Computed values

1. thermal ALD of Cu on Cu(111) from Cu(P(CH3)3)(acac), then O3, then H2, doses: 10 Pa for 2 s then 100 Pa for 10 s then 100 Pa for 10 s, with 5 s purges, acac: acetylacetonate: a mean-field microkinetic model on RPBE//rev-vdW-DF2 (worse than guessing on published processes) (remark: this model missed its lab check; the model has no sink for the precursor's carbon, so any that stays limits growth; saturation is unsure, as dense layers rebuild the surface; no growth of Cu; that may be false, as this functional puts deposition too far uphill) net growth per cycle of copper at a deposition temperature of 300 °C 0.00 atoms/nm², net growth per cycle of copper at a deposition temperature of 400 °C 0.00 atoms/nm²